Within DFT-r2SCAN, K2Zr(IO3)6 (R-3, rhombohedral) is found to have a K root mean square displacement (1D RMSD) at 298 K of 0.150 Å, a Zr root mean square displacement (1D RMSD) at 298 K of 0.098 Å, an I root mean square displacement (1D RMSD) at 298 K of 0.102 Å and an O root mean square displacement (1D RMSD) at 298 K of 0.132 Å.
ZnMnGa4S8 (C2, monoclinic) was studied in DFT-r2SCAN, where its Zn root mean square displacement (1D RMSD) at 298 K equals 0.108 Å, its Mn root mean square displacement (1D RMSD) at 298 K equals 0.111 Å, its Ga root mean square displacement (1D RMSD) at 298 K equals 0.098 Å and its S root mean square displacement (1D RMSD) at 298 K equals 0.100 Å.